When Ti4SnS8 (space group R-3m) is calculated with r²SCAN, the minimum titanium–sulfur bond distance d_min is 2.43 Å and the minimum tin–sulfur bond distance d_min is 2.78 Å.